Simulation summary

Crystal	Symmetry	Theory	Result
Zr4GaC2As	P-6m2	r²SCAN	ħω_p 3.99 eV; Fermi-surface rms average of v_F 4.88 ×10⁵ m/s; resistivity–mean free path product (ρλ) 15.7 ×10⁻¹⁶ Ω m²; min. plasma freq. 2.07 eV; ω_p,max 4.66 eV; ρλ product along the best axis 11.5 ×10⁻¹⁶ Ω m²
Zr5Zn2Sb	I4/mcm	r²SCAN	ħω_p 2.09 eV; Fermi-surface rms average of v_F 2.33 ×10⁵ m/s; resistivity–mean free path product (ρλ) 29.5 ×10⁻¹⁶ Ω m²; min. plasma freq. 1.97 eV; ω_p,max 2.31 eV; ρλ product along the best axis 25.3 ×10⁻¹⁶ Ω m²
Ba₂Au₃Sn₄Bi	P4̄m2	r²SCAN	ħω_p 3.27 eV; Fermi-surface rms average of v_F 6.23 ×10⁵ m/s; resistivity–mean free path product (ρλ) 31.0 ×10⁻¹⁶ Ω m²; min. plasma freq. 1.70 eV; ω_p,max 3.82 eV; ρλ product along the best axis 23.2 ×10⁻¹⁶ Ω m²
UNi₄P₂	P4₂/mnm	r²SCAN	ħω_p 2.32 eV; Fermi-surface rms average of v_F 1.90 ×10⁵ m/s; resistivity–mean free path product (ρλ) 19.7 ×10⁻¹⁶ Ω m²; min. plasma freq. 1.88 eV; ω_p,max 3.02 eV; ρλ product along the best axis 13.6 ×10⁻¹⁶ Ω m²
Sc6RuIn2	P-62m	r²SCAN	ħω_p 2.43 eV; Fermi-surface rms average of v_F 2.22 ×10⁵ m/s; resistivity–mean free path product (ρλ) 23.5 ×10⁻¹⁶ Ω m²; min. plasma freq. 1.51 eV; ω_p,max 3.63 eV; ρλ product along the best axis 12.6 ×10⁻¹⁶ Ω m²
ScRhCuIn	F4̄3m	r²SCAN	ħω_p 5.59 eV; Fermi-surface rms average of v_F 6.07 ×10⁵ m/s; resistivity–mean free path product (ρλ) 9.67 ×10⁻¹⁶ Ω m²
Ba3Zn2In3	Cmcm	r²SCAN	ħω_p 2.30 eV; Fermi-surface rms average of v_F 3.19 ×10⁵ m/s; resistivity–mean free path product (ρλ) 33.7 ×10⁻¹⁶ Ω m²; min. plasma freq. 1.91 eV; ω_p,max 2.65 eV; ρλ product along the best axis 25.0 ×10⁻¹⁶ Ω m²
Y₂Ni₄GaSn₃	P4̄m2	r²SCAN	ħω_p 4.43 eV; Fermi-surface rms average of v_F 4.90 ×10⁵ m/s; resistivity–mean free path product (ρλ) 12.9 ×10⁻¹⁶ Ω m²; min. plasma freq. 3.39 eV; ω_p,max 4.86 eV; ρλ product along the best axis 10.6 ×10⁻¹⁶ Ω m²